| formula | space group | theory | theoretical smallest valence-to-conduction band separation at the same k-point [eV] |
|---|---|---|---|
| Rb3NiO2(O2)2 | C2/c | r2SCAN+U | 0.81 |
| BiCdTe2Br | C2/m | HSE06 | 1.48 |
| Hg7Si16O32Cl14 | P-1 | HSE06 | 4.36 |
| Rb4HgCl6 | Im-3m | HSE06 | 4.32 |